Simulation summary

When I substituting for S in PtS (P42/m) (1 in 16) is calculated with r²SCAN+rVV10+SOC, the substitution energy E_sub is 2.48 eV.
When N-site C (C_N) in cubic Ti3TaN (Pm-3m, No. 221) (1 of 8 replaced) is calculated with PET-MAD-S 1.6 (machine-learned potential), the substitution energy E_sub is 2.29 eV.
When W-site Mo (Mo_W) in trigonal TaWS2Se2 (P3m1, No. 156) (1 of 4 replaced) is calculated with rev-vdW-DF2, the substitution energy E_sub is -0.33 eV.
We ran r²SCAN+rVV10 on Si-site Fe (Fe_Si) (site 1 of 3) in orthorhombic BaSi2 (Pnma, No. 62) (1 of 32 replaced) and found that its substitution energy E_sub is 2.75 eV.
We ran rSCAN on Ti-site Hf (Hf_Ti) in tetragonal Ti2SiAs3 (P-4m2, No. 115) (1 of 8 replaced) (remark: doubtful: it includes the strain energy of another functional's geometry) and found that its substitution energy E_sub is -0.23 eV.
When Ga substituting for Ge in TiIrGe (P-62c) (1 in 12) is calculated with HSE06, the substitution energy E_sub is -0.12 eV.
We ran BEEF-vdW on O-site N (N_O) (2-fold site) in alpha-UH2O4 (1 of 24 replaced) (remark: doubtful: it includes the strain energy of another functional's geometry) and found that its substitution energy E_sub is 5.55 eV.
When N-site C (C_N) (3-fold site) in h-W2N3 (1 of 24 replaced) is calculated with LDA (remark: doubtful: it includes the strain energy of another functional's geometry), the substitution energy E_sub is 2.84 eV.
We ran r²SCAN+D3(BJ) on I substituting for Se (next to 4 Hg) in Hg3Zn5S5Se3 (P3m1) (1 in 9) and found that its substitution energy E_sub is 0.58 eV.
We ran HSE06 on Cd substituting for Sn in Y5Ga2Sn (Fmmm) (1 in 4) and found that its substitution energy E_sub is 1.66 eV.
We ran PET-OMAD-S (machine-learned potential) on Zn-site Ga (Ga_Zn) in rhombohedral Mg5Zn (R32, No. 155) (1 of 8 replaced) and found that its substitution energy E_sub is -0.23 eV.
When Si-site In (In_Si) in orthorhombic Sc7Si2Te2 (Imm2, No. 44) (1 of 6 replaced) is calculated with r²SCAN, the substitution energy E_sub is 1.00 eV.